DFT results

Formula, Space group, Case, Theory, Remark, B_0 [GPa]
BaCaAsH, P63mc, on the lattice of BaCaPH, r2SCAN, -, 40
Fe2VTiTa4, P4/mmm, -, MACE-MPA-0 (machine-learned potential), -, 214
MnCd2O3, P-3m1, -, PET-OMat-S (machine-learned potential), -, 129
ReNb8, I4/mmm, -, PET-OMat-S (machine-learned potential), -, 186
CsGeBiI6, P312, -, PBEsol, -, 9
ZnMn3C2, P6_3/mmc, magnetic ordering: ferromagnetic, r2SCAN, doubtful, 162
KTlGe2H6, Pm, -, r2SCAN, -, 12
Ni8Pd4Co, C2/m, -, MACE-MPA-0 (machine-learned potential), -, 189
CrCo2, Cmcm, -, PET-OMat-S (machine-learned potential), -, 215
PdAuAl2, P-3m1, on the lattice of PdAuIn2, r2SCAN, -, 24
AlCu, Pm-3m, with the lattice vectors of NiAl, EAM (force field), -, 73
Au4Hf, I4/mmm, -, SevenNet-l3i5 (machine-learned potential), -, 124